DFT (PBEsol) run on Y2K2SeS3 [Cm] (remark: doubtful: it relaxed to a cell whose proportions differ from the given one's by over 8%) finished: volume = 26 Å³ per atom
PET-MAD-S 1.6 (machine-learned potential) run on Ni2LuB2C [I4/mmm], uniaxial ε_[001] = +1.5%, ε⊥ = 0 finished: energy relative to the unstrained cell = 2.120 meV/atom, uniaxial stress, positive in tension = 4.292 GPa
MACE-MPA-0 (machine-learned potential) run on Al2Pd3Zn [P4/mmm], on the lattice of Mg2Pd3Zn (remark: doubtful: it relaxed to a cell whose proportions differ from the given one's by over 8%; without LO-TO splitting) finished: highest zone-center phonon frequency = 243 cm⁻¹
HSE12 run on NOCl [P2_1/c] finished: theoretical band gap = 3.1 eV
HSE12s run on Ga5InSr4Si2 [Imm2] finished: density of states within about 0.4 eV of the Fermi level = 0.322 states/eV per atom
SevenNet-0 (machine-learned potential) run on TaHfBa2O6 [Fm-3m] (remark: without LO-TO splitting) finished: highest zone-center phonon frequency = 632 cm⁻¹
HSE12s run on Cu2O [Pn-3m], +2.25% uniaxial strain along [111] finished: theoretical smallest direct gap = 2.251 eV [measured: unstrained Cu2O (Pn-3m): band gap = 2.17 eV]
MACE-MPA-0 (machine-learned potential) run on Pd3Na2O4 [Immm] finished: volume = 13 Å³ per atom